{"compound": "monoclinic Ca₂Cu₂Si", "space_group": "C2/c", "method": "vdW-DF2", "remark": "doubtful: it includes the strain energy of another functional's geometry", "E_form [eV atom⁻¹]": -0.34}
{"compound": "triclinic Ag₃Hg₂In₃Se₆Te₂", "space_group": "P1", "method": "HSE06 hybrid DFT", "E_form [eV atom⁻¹]": -0.45}
{"compound": "TaSnSSe3", "space_group": "Pm", "system": "sheet, 1 layer", "method": "DFT-LDA", "remark": "doubtful: it includes the strain energy of another functional's geometry", "E_form [eV atom⁻¹]": -0.56}
{"compound": "monoclinic Br₂Cu", "space_group": "C2/m", "measured": "formation enthalpy -139 kJ/mol (298 K)", "method": "rev-vdW-DF2", "E_form [eV atom⁻¹]": -0.51}